DFT results

Crystal & Space group & Case & Functional & Remark & Result & measured \\
\hline
WC-type TaN & - & +3% [0001] uniaxial strain & DFT-r2SCAN & - & density of states within about 0.2 eV of the Fermi level 0.027 states/eV per atom; energy relative to the unstrained cell 23.31 meV/atom; uniaxial stress, positive in tension 22.75 GPa & - \\
CaSi$_2$ & I4/mmm & - & optB88-vdW & - & density of states within about 0.2 eV of the Fermi level 0.415 states/eV per atom; mean Fermi velocity 6.085 10⁵ m/s & - \\
AlCu$_2$Ru & P$\bar{3}$m1 & keeping the AgCu$_2$Al lattice & WC & - & density of states within about 0.2 eV of the Fermi level 0.898 states/eV per atom & - \\
ordered Hf$_{0.5}$Ti$_{0.5}$B & P4/mmm & - & DFT-r2SCAN & - & density of states within about 0.2 eV of the Fermi level 0.547 states/eV per atom; mean Fermi velocity 6.528 10⁵ m/s; shear modulus (Hill average) 88.60 GPa; Young's modulus (Hill average) 227.0 GPa; elastic constant C11 283.0 GPa; elastic constant C12 174.9 GPa & - \\
TiLiTe$_2$ & P$\bar{3}$m1 & - & DFT-PBE & - & density of states within about 0.2 eV of the Fermi level 0.454 states/eV per atom; mean Fermi velocity 2.921 10⁵ m/s; spin polarisation near the Fermi level 23.81 %; largest spin moment on one atom 0.946 μB & - \\
Mo$_2$TiNb & Cmmm & - & revTPSS & - & density of states within about 0.2 eV of the Fermi level 1.030 states/eV per atom; mean Fermi velocity 4.136 10⁵ m/s & - \\
Ga$_3$Ta & Pm$\bar{3}$m & - & rSCAN & - & density of states within about 0.2 eV of the Fermi level 0.585 states/eV per atom & - \\
TiSb$_2$ & I4/mcm & +1.5% biaxial strain parallel to (001), zero out-of-plane strain & WC & doubtful & density of states within about 0.2 eV of the Fermi level 0.290 states/eV per atom & - \\
AlAg & P4/nmm & - & WC & - & density of states within about 0.2 eV of the Fermi level 0.385 states/eV per atom; mean Fermi velocity 8.868 10⁵ m/s & - \\
fluorite-type CoSi2 & Fm-3m & at 10 GPa & LDA (VWN) & - & density of states within about 0.2 eV of the Fermi level 0.321 states/eV per atom; mean Fermi velocity 7.819 10⁵ m/s & - \\
MoNi & Pm$\bar{3}$m & - & DFT-r2SCAN & - & density of states within about 0.2 eV of the Fermi level 1.421 states/eV per atom; Drude plasma energy (mean over directions) 6.607 eV; resistivity times mean free path, ρλ (mean over directions) 5.089 10⁻¹⁶ Ω m² & - \\
B2 AlCo & Pm$\bar{3}$m & pressure: 12 GPa & DFT-PBE & - & density of states within about 0.2 eV of the Fermi level 0.377 states/eV per atom; mean Fermi velocity 3.054 10⁵ m/s; shear modulus (Hill average) 132.1 GPa; Young's modulus (Hill average) 332.7 GPa; elastic constant C11 352.1 GPa; elastic constant C12 169.1 GPa & AlCo (Pm-3m) at ambient pressure: Young's modulus = 300 GPa \\
CuRuWTi & P4mm & - & DFT-r2SCAN & - & density of states within about 0.2 eV of the Fermi level 0.393 states/eV per atom; mean Fermi velocity 4.096 10⁵ m/s; Drude plasma energy (mean over directions) 3.638 eV; Drude plasma energy (in the basal plane) 4.165 eV; Drude plasma energy (along c) 2.242 eV; resistivity times mean free path, ρλ (mean over directions) 17.16 10⁻¹⁶ Ω m² & - \\
cubic NbC & - & +1.5% uniaxial deformation along [001], cell otherwise fixed & DFT-r2SCAN & - & density of states within about 0.2 eV of the Fermi level 0.360 states/eV per atom; mean Fermi velocity 8.313 10⁵ m/s; Drude plasma energy (mean over directions) 7.571 eV; Drude plasma energy (in the basal plane) 7.609 eV; Drude plasma energy (along c) 7.495 eV; resistivity times mean free path, ρλ (mean over directions) 7.232 10⁻¹⁶ Ω m² & - \\
NbTi3N4 & P4/mmm & on the lattice of HfTi3N4 & DFT-PBEsol & - & density of states within about 0.2 eV of the Fermi level 0.424 states/eV per atom & - \\
Li2AuSn & F-43m & - & optB88-vdW & - & density of states within about 0.2 eV of the Fermi level 0.258 states/eV per atom; mean Fermi velocity 10.45 10⁵ m/s & - \\
LuAuSn & P63mc & - & DFT-r2SCAN & - & density of states within about 0.2 eV of the Fermi level 0.115 states/eV per atom; Drude plasma energy (mean over directions) 1.868 eV; Drude plasma energy (in the basal plane) 2.123 eV; Drude plasma energy (along c) 1.205 eV; resistivity times mean free path, ρλ (mean over directions) 85.76 10⁻¹⁶ Ω m²; resistivity times mean free path, ρλ (in the basal plane) 69.42 10⁻¹⁶ Ω m² & - \\
NbTa$_2$CN$_2$ & Amm2 & - & DFT (LDA) & - & density of states within about 0.2 eV of the Fermi level 0.234 states/eV per atom & - \\
fluorite-type NiSi$_2$ & - & pressure: 8 GPa & DFT-PBE & - & density of states within about 0.2 eV of the Fermi level 0.289 states/eV per atom; mean Fermi velocity 6.514 10⁵ m/s & - \\
Pt2Si & I4/mmm & - & DFT-r2SCAN & - & density of states within about 0.2 eV of the Fermi level 0.234 states/eV per atom; mean Fermi velocity 11.18 10⁵ m/s; Drude plasma energy (mean over directions) 7.356 eV; Drude plasma energy (in the basal plane) 6.167 eV; Drude plasma energy (along c) 9.288 eV; resistivity times mean free path, ρλ (mean over directions) 11.06 10⁻¹⁶ Ω m² & - \\
NbZrC & R3m & keeping the TiNbC lattice & AM05 & - & density of states within about 0.2 eV of the Fermi level 0.638 states/eV per atom; mean Fermi velocity 4.004 10⁵ m/s & - \\
Ag$_2$CuCo & Fm$\bar{3}$m & - & DFT-PBE & - & density of states within about 0.2 eV of the Fermi level 1.321 states/eV per atom; mean Fermi velocity 2.485 10⁵ m/s; spin polarisation near the Fermi level -77.08 %; largest spin moment on one atom 1.663 μB & - \\
Pd$_3$Mo & I4/mmm & keeping the NbPd$_3$ lattice & DFT-PBEsol & - & density of states within about 0.2 eV of the Fermi level 0.807 states/eV per atom; mean Fermi velocity 3.573 10⁵ m/s; Drude plasma energy (mean over directions) 4.558 eV; Drude plasma energy (in the basal plane) 5.223 eV; Drude plasma energy (along c) 2.785 eV; resistivity times mean free path, ρλ (mean over directions) 9.783 10⁻¹⁶ Ω m² & - \\
hcp Hf & - & - & DFT-PBE & - & density of states within about 0.2 eV of the Fermi level 0.788 states/eV per atom; mean Fermi velocity 4.007 10⁵ m/s & - \\